With DFT-r2SCAN, we obtain for L12 FePd3 in Pm-3m (at 600 K) a heat-carrier mean free path (median) of 3.4 nm, a median phonon group velocity (heat-carrying modes) of 2.4 km s⁻¹ and a thermal-conductivity-weighted median phonon lifetime of 1.3 ps. Calculations on kyanite (Al$_2$SiO$_5$) in P$\bar{1}$ (600 K) with DFT-r2SCAN yield a heat-carrier mean free path (median) of 33 nm, a median phonon group velocity (heat-carrying modes) of 5.9 km s⁻¹ and a thermal-conductivity-weighted median phonon lifetime of 4.7 ps.